Calculated properties

1. In4LaRh2Sr in Amm2: DFT-r2SCAN elastic stiffness constant C44 18.3 GPa, elastic stiffness constant C55 37.7 GPa, elastic stiffness constant C66 59.4 GPa
2. LaPt2Al5 in Immm: DFT-r2SCAN elastic stiffness constant C11 189 GPa, elastic stiffness constant C12 78.2 GPa, elastic stiffness constant C13 50.6 GPa, elastic stiffness constant C22 190 GPa, elastic stiffness constant C23 79.8 GPa, elastic stiffness constant C33 179 GPa
3. half-Heusler NiSbTi: DFT-r2SCAN elastic stiffness constant C11 219 GPa, elastic stiffness constant C12 87.7 GPa, elastic stiffness constant C44 65.5 GPa
4. La6Ni6P17 in I-43m: DFT-r2SCAN elastic stiffness constant C11 209 GPa, elastic stiffness constant C12 55.2 GPa, elastic stiffness constant C44 57.1 GPa
5. Ba2Bi4In2Sn in C2/m: r2SCAN+rVV10 elastic stiffness constant C46 3.6 GPa
6. C16H14CdN6S4 in P-1: r2SCAN+rVV10 elastic stiffness constant C44 8.5 GPa, elastic stiffness constant C55 6.4 GPa, elastic stiffness constant C66 10.3 GPa, elastic stiffness constant C14 0.0 GPa, elastic stiffness constant C15 -1.7 GPa, elastic stiffness constant C16 -3.3 GPa
7. Au8In3Sr3 in C2/m: DFT-r2SCAN elastic stiffness constant C46 3.9 GPa
8. La4SrZn5 in P4/mmm: DFT-r2SCAN elastic stiffness constant C11 68.0 GPa, elastic stiffness constant C12 33.6 GPa, elastic stiffness constant C13 30.9 GPa, elastic stiffness constant C33 69.4 GPa, elastic stiffness constant C44 31.2 GPa, elastic stiffness constant C66 34.9 GPa